{"compound": "pristine (10-10) facet of GaN", "system": "recoil ejection of N from the surface, kick along the outward normal to the N atom, which has 3 N-Ga bonds to the surface and is outermost, 0.99 nm² cell at 0 K, one trajectory after a recoil of 8.135 eV", "method": "r2SCAN molecular dynamics", "restoring force on the nitrogen atom at t = 5.2 fs [eV/Å]": 4.02, "restoring force on the nitrogen atom at t = 11.2 fs [eV/Å]": 5.65, "restoring force on the nitrogen atom at t = 17.76 fs [eV/Å]": 1.68, "restoring force on the nitrogen atom at t = 27.1 fs [eV/Å]": 1.28, "restoring force on the nitrogen atom at t = 37.62 fs [eV/Å]": 0.99, "restoring force on the nitrogen atom at t = 51.27 fs [eV/Å]": 0.74}
{"compound": "initially bare Mo(110), then modified (added N: 14.3 per nm²)", "system": "recoil ejection of N from the surface, kick along the outward normal to the N atom, which has 2 N-Mo bonds to the surface and is outermost, 0.84 nm² cell at 0 K, one trajectory after a recoil of 8.372 eV", "method": "r2SCAN molecular dynamics", "restoring force on the nitrogen atom at t = 5.23 fs [eV/Å]": 5.87, "restoring force on the nitrogen atom at t = 11.66 fs [eV/Å]": 3.45, "restoring force on the nitrogen atom at t = 19.66 fs [eV/Å]": 2.04, "restoring force on the nitrogen atom at t = 29.15 fs [eV/Å]": 1.27, "restoring force on the nitrogen atom at t = 39.94 fs [eV/Å]": 0.79, "restoring force on the nitrogen atom at t = 53.88 fs [eV/Å]": 0.42}